Na2CaGeBr6 (#146), Te atom occupying a Br lattice site (site 1 of 2), sublattice concentration 1/18; r2SCAN; theoretical maximum gap around the Fermi energy: 2.509 eV; theoretical gap between the highest occupied and lowest unoccupied levels: 0.700 eV